Simulation summary

HF-adsorbed fluorinated w-ZnO(101̄0) (rearranged, with surface F, 1.5 HF/nm²), periodic surface cell, 1.34 nm² in area | r2SCAN+rVV10 (remark: a rebuilt layer, which a real surface needn't reach; from a provisional projection) | mean ICOHP of the intact back bonds to Zn before the modification (surface O bonded to 1 H of the added atoms) -2.41 eV | mean ICOHP of the intact back bonds to Zn after the modification (surface O bonded to 1 H of the added atoms) -1.68 eV